Calculated properties

Pt<sub>5</sub>Re in Cmmm; PET-OMat-S (machine-learned potential); volume per atom: 15.5 Å3/atom
SiGe<sub>3</sub>O<sub>8</sub> in P1; DD-r2SCANH; calculated band-gap energy: 8.58 eV
C3BrN in P21/m, at 1 GPa; DD-r2SCANH; calculated band-gap energy: 5.95 eV
Y4RuNi3 in P4/mmm; DFT (PBEsol); bulk resistivity at room temperature: 11.3 μΩ-cm
Ti<sub>3</sub>La<sub>4</sub>O<sub>12</sub> in R-3, +2.25% biaxial strain in the (0001) plane, other dimensions held; DFT (PBEsol); static ε<sub>r</sub>: 156.1
SnGe<sub>2</sub>S<sub>5</sub>Te in P1, on the lattice of Hf2SnS5Te; rVV10; calculated band-gap energy: 0.00 eV
NaAsTe<sub>2</sub> in R3m; PET-MAD-S 1.6+D3(BJ) (machine-learned potential); formation energy from the elements: -0.43 eV per atom
KRbS<sub>6</sub> in C2/m; DFT-LDA; formation energy from the elements: -0.53 eV per atom
CaIn2Se4 in Fd-3m; r2SCAN meta-GGA; m<sub>h</sub>* (harmonic average over directions): 0.794 m_0
Nb<sub>2</sub>Sc<sub>5</sub>O<sub>12</sub> in C2/m, -1.5% biaxial strain in the (100) plane, other dimensions held; DFT (PBEsol); calculated band-gap energy: 0.00 eV
In<sub>2</sub>NiCo<sub>2</sub> in R3m, on the lattice of Co2NiAl2; r2SCAN+rVV10; DOS within ~0.2 eV of E<sub>F</sub>: 0.790 states/eV per atom; spin polarization near E<sub>F</sub>: -55.34 %; largest atomic spin magnetic moment: 1.454 Bohr magnetons
BaAu2Si in Pmmn; SevenNet-l3i5 (machine-learned potential); Voigt–Reuss–Hill shear modulus: 12.57 GPa; E<sub>Hill</sub>: 34.75 GPa; Poisson's ratio (Voigt–Reuss–Hill average): 0.383; polycrystalline longitudinal sound velocity: 2.715 km s⁻¹; transverse wave speed c<sub>T</sub> in a polycrystalline solid: 1.183 km s⁻¹; Debye temperature from elastic wave velocities: 134.5 K
MoNb<sub>2</sub>O<sub>8</sub> in Cmm2; AM05; calculated band-gap energy: 1.33 eV
Au<sub>2</sub>BrI in P-42<sub>1</sub>m; PET-MAD-S 1.6+D3(BJ) (machine-learned potential); Voigt–Reuss–Hill shear modulus: 8.19 GPa; E<sub>Hill</sub>: 21.68 GPa; elastic stiffness c11: 33.04 GPa; elastic stiffness c12: 15.72 GPa; elastic stiffness c13: 13.80 GPa; elastic stiffness c33: 31.55 GPa
Cd<sub>3</sub>MgBa<sub>2</sub>Ge<sub>4</sub> in C222, -1% biaxial strain in the (001) plane; r2SCAN-L; calculated band-gap energy: 0.00 eV
Ni<sub>4</sub>ZrTi<sub>2</sub>Sb<sub>4</sub> in I-42m; r2SCAN meta-GGA; highest phonon frequency at q = 0 for the cell used in the calculation: 272.1 cm-1